{"formula": "*CHCHCCH2O + *O → *CHCHCCHO + *OH on Ru(10-15)", "xc": "rev-vdW-DF2", "remark": "this method missed its lab check", "Ea relative to separately adsorbed reactants [eV]": 1.66}
{"formula": "amorphous indium zinc oxide with an atomic In:Zn ratio of 5:1", "case": "O atom (bonded to 2 In and 1 Zn; to 3 In and 1 Zn without the defect; 3.23 Å from the defect) at interstitial H (charge +1; as a hydroxyl; nearest metals Zn at 2.2 Å, In at 2.5 Å, In at 2.5 Å, Zn at 2.7 Å and In at 2.8 Å)", "xc": "HSE06 on r2SCAN geometries", "remark": "such values missed their lab check; a learned potential made the glass", "nuclear quadrupole coupling constant C_Q of ¹⁷O [MHz]": 4.91}
{"formula": "organosilicate glass (SiCOH) with one methyl group to three Si (modelled as Si30C10O55H30)", "case": "reaction Si-CH3 + H2 → Si-H + CH4 of one molecule with one Si-CH3 bond, at one 1.83 Å bond picked for a low transition state, with the attacked Si bonded to 3 O and 1 C, and the leaving C to 3 H and 1 Si at angles of 107°, 112° and 113° to the bond", "xc": "r2SCAN on r2SCAN+rVV10 geometries", "remark": "the same calculation in r2SCAN+rVV10 missed its lab check on reaction energies; the glass is a bond-switching model", "overall reaction energy from the separated molecule and glass to the reacted glass and gaseous by-product (negative if exothermic) [eV]": -0.20}
{"formula": "splitting off of C from adsorbed CH2C, leaving adsorbed CH2, on Si-terminated tetragonal MoSi2(112)", "xc": "r2SCAN+rVV10//rev-vdW-DF2", "remark": "not checked against measurements; the surface itself rearranges", "energy of reaction with all species adsorbed separately [eV]": 0.84}
{"formula": "wurtzite AlN co-doped with Zn (8.33% of cation sites) and Ta (4.17% of cation sites)", "case": "zero stress, one Al42Zn4Ta2N48 special quasirandom structure (SQS)", "xc": "GGA-PBEsol", "basal-plane static dielectric constant at fixed strain": 8.90, "static dielectric tensor component ε33 at fixed strain": 10.67}
{"formula": "gaseous W(PF3)6", "xc": "PBE0-D3(BJ)", "dipole moment of the molecule, μ [D]": 0.01, "HOMO level [eV]": -7.88, "calculated frontier orbital energy gap [eV]": 6.36, "ZPE correction to the electronic energy [kJ mol⁻¹]": 171.1, "S° at T = 298 K [J/(mol K)]": 794, "harmonic IR peak position of the most intense band [cm⁻¹]": 918}
{"formula": "a-InGaZnO (In:Ga:Zn = 5:1:6)", "case": "O atom (neighbours Zn at 1.99 Å (which has 4 O), In at 2.09 Å (4 O), In at 2.19 Å (5 O), Zn at 2.24 Å (5 O); 2.83 Å from the defect) at an O vacancy (charge +1; the missing O was bonded to 2 In, 1 Ga and 1 Zn; nearest metals Ga at 1.8 Å, In at 2.0 Å, Zn at 2.4 Å, In at 2.7 Å and In at 3.6 Å)", "xc": "LAK on r2SCAN geometries", "remark": "not checked against measurements; a learned potential made the glass; this form is never the stable one in HSE06", "oxygen-17 isotropic hyperfine coupling (HFC) [MHz]": -28.4, "smallest-magnitude ¹⁷O A-tensor principal component [MHz]": -18.4, "¹⁷O hyperfine principal value (intermediate in magnitude) [MHz]": -18.5, "principal ¹⁷O HFCC (largest in magnitude) [MHz]": -48.4}
{"formula": "(21-30) 180° domain wall decorated with a nitrogen vacancy in wurtzite AlN", "case": "kinked IDB*, kink spacing 2½ cells, migrating by kink motion, charge state +3, one defect per 82 Å² of wall", "xc": "r2SCAN+rVV10", "remark": "not checked against measurements; one structure has almost no gap; uncorrected for its images' field, which can attract the wall", "defect binding energy at the domain wall, where positive values favor binding [eV]": 0.524, "magnitude of ΔE between the domains on either side of the wall [eV]": 0.000}
{"formula": "β-Ga2O3", "sg": "C2/m", "case": "silicon–oxygen complex (Si(Ga)–O(i)), charge 0, spin 1/2, on the Ga site with 4 O at a mean 1.84 Å, about C1 symmetry, nucleus: Ga with 6 O at 1.93 to 2.10 Å, 2.49 Å from the atom with the most spin", "xc": "PBEsol on HSE06 geometries", "remark": "this charge is never the stable one", "⁶⁹Ga quadrupole coupling constant [MHz]": 20.4, "atomic spin population (Voronoi partitioning) [electrons]": -0.004}
{"formula": "GaInZnO4", "sg": "R3m", "case": "silver interstitial defect (Ag(i))", "xc": "r²SCAN", "net atomic charge of Ag from Bader analysis, defect charge state +3 [e]": 0.97, "net atomic charge of Ag from Bader analysis, defect charge state +2 [e]": 0.80, "net atomic charge of Ag from Bader analysis, defect charge state +1 [e]": 0.53}
{"formula": "gaseous Ru(dmbd)⁻", "case": "doublet, anion of: (2,3-dimethylbutadiene)ruthenium", "xc": "PBE0-D3(BJ)//ωB97X-D3(BJ)", "change in electronic energy from doublet to quartet [eV]": 0.32}
{"formula": "gaseous CuCp(N2)", "case": "name: (cyclopentadienyl)(dinitrogen)copper", "xc": "binary-encounter-Bethe (BEB) theory on Hartree-Fock orbitals with an ωB97M-V threshold", "remark": "not checked against measurements; Hartree-Fock's electronic state may differ from DFT's", "total electron-impact ionization cross section Q_ion(8 eV) [Å²]": 0.104, "total electron-impact ionization cross section Q_ion(10 eV) [Å²]": 0.927, "total electron-impact ionization cross section Q_ion(12 eV) [Å²]": 1.68, "total electron-impact ionization cross section Q_ion(15 eV) [Å²]": 2.86, "total electron-impact ionization cross section Q_ion(20 eV) [Å²]": 5.33, "total electron-impact ionization cross section Q_ion(30 eV) [Å²]": 9.74}